According to r²SCAN + SOC, monoclinic Sn4SiS6 (Cc) has a valence spin splitting of 0.00 meV, a valence spin splitting coefficient α of 0.05 eV Å and a conduction spin splitting of 65 meV.

At the HSE level, monoclinic C8H12N2S4 (P21/c) shows a computed least direct gap of 4.85 eV and a computed band gap with spin-orbit coupling of 4.85 eV.

At the r²SCAN+rVV10 level, tetragonal BaPdAgSb2 (P4/nmm) shows an energy of formation of -0.76 eV per atom.

At the r²SCAN level, tetragonal Ti2MnNiPt2Al2 (P-4m2) shows an interband ε2 (0.5 eV) of 36, an interband ε2 (0.75 eV) of 23, an interband ε2 (1 eV) of 17, an interband ε2 (1.25 eV) of 14, an interband ε2 (1.5 eV) of 15 and an interband ε2 (2 eV) of 21.

At the r²SCAN level, tetragonal ZrTa2Rh (P4mm) (remark: metallic, and in good metals electrons carry most of the heat) shows a bulk over shear modulus of 3.07, a longitudinal sound speed of 4.55 km/s, a transverse sound speed of 2.17 km/s, a mean sound speed of 2.44 km/s, a Debye temperature of 278 K and a minimum lattice thermal conductivity of 0.73 W/(m K).

At the r²SCAN level, orthorhombic Fr3WH7 (Fmm2) shows a sizes of spin moments (with spin-orbit coupling, W) of 0.57 μB.

At the HSE level, orthorhombic Ca2MgAsP (Cmc21) shows a computed least direct gap of 2.26 eV and a computed band gap with spin-orbit coupling of 1.93 eV.

At the r²SCAN level, tetragonal CoAu2Zn5 (I4/mmm) shows an electrons per atom (filled shells, Co 3d) of 8.0, a band centre from the Fermi level (filled shells, Co 3d) of -2.52 eV, an electrons per atom (filled shells, Au 5d) of 9.8, a band centre from the Fermi level (filled shells, Au 5d) of -5.21 eV, an electrons per atom (filled shells, Zn 3d) of 10 and a band centre from the Fermi level (filled shells, Zn 3d) of -7.92 eV.

At the r²SCAN level, monoclinic CaRh3O6 (P21/m) shows an electron mass (at 5° from c) of 8.9 m_e and an electron mass (along b) of 15 m_e.

According to r²SCAN, the 119Sn Mössbauer spectrum of La6Ru2Sn (C2/m) has an isomer shift against CaSnO3 or SnO2 (Sn) of 1.94 mm/s, a quadrupole splitting (Sn) of 0.40 mm/s, a field gradient Vzz (Sn) of -4.63 ×10²¹ V/m² and a field gradient's asymmetry (Sn) of 0.49.

At the r²SCAN shifted to the HSE06 gap level, BiMgO3 (R3) shows a computed onset above band gap of 0.65 eV, an onset of direct absorption at 10 per μm of 2.63 eV, a direct absorption at 589 nm of 0.00 per μm and an efficiency of an ideal solar cell 0.5 μm thick by direct absorption of 5.3 %.

At the r²SCAN shifted to the HSE06 gap level, orthorhombic Na3LiP2O7 (C2221) shows an onset of direct absorption at 1 per μm of 8.15 eV, a computed onset above band gap of 1.22 eV, an onset of direct absorption at 10 per μm of 8.64 eV, a direct absorption at 589 nm of 0.00 per μm and an efficiency of an ideal solar cell 0.5 μm thick by direct absorption of 0.0 %.